First-principles data

At the PET-MAD-S 1.6 (machine-learned potential) level, K3Na2Cl5 [Immm] shows a volume of 27.4 Å³/atom. At the GLLB-SC level, HfSnTe2Se2 [C2] (-1.5% uniaxial strain along [100]) shows a calculated band gap of 0.98 eV. At the DFT-PBE level, InGaAl2O6 [R3] shows a formation energy of -2.30 eV/atom. At the DFT-PBE level, Pt8In2Te [P4/mmm] (-4.5% biaxial strain in the (001) plane, other dimensions held) shows a density of states within about 0.4 eV of the Fermi level of 0.359 states/eV per atom. According to DFT-r2SCAN, IrNi3GeSi3 [Pm] has a density of states within about 0.2 eV of the Fermi level of 0.256 states/eV per atom. At the PET-OMat-S (machine-learned potential) level, TaNb2N3 [Amm2] shows a volume of 11.1 Å³/atom. According to DFT-PBE, CdNiO2 [R-3m] has a volume of 11.3 Å³/atom. At the DFT (LDA) level, Fe2Co3Cu3 [P4mm] (+1.2% biaxial strain in the (001) plane) shows a magnetic moment of 1.22 μB/atom. At the DFT-PBEsol level, WTeO6 [P4/mmm] (at 10 GPa) shows a density of states within about 0.2 eV of the Fermi level of 0.042 states/eV per atom. At the DFT-PBEsol level, YGa3Al2N6 [P3m1] (remark: doubtful) shows a hole mass (harmonic mean over directions) of 0.858 m_e. According to DFT-PBEsol, ordered Ge0.75Si0.25 [P3m1] (+3.6% shear strain between [1-100] and [0001]) has a mean distance to the nearest neighbour of 2.418 Å, a shortest distance from Ge to its first shell of neighbours of 2.409 Å and a longest distance from Ge to its first shell of neighbours of 2.471 Å. At the DFT-PBEsol level, a two-dimensional crystal of MoReSe3S (+2.4% uniaxial strain along a shortest lattice vector, other dimensions held) shows a density of states within about 0.2 eV of the Fermi level of 0.549 states/eV per atom, an energy relative to the unstrained cell of 5.124 meV/atom and a uniaxial stress, positive in tension of 1.995 N/m.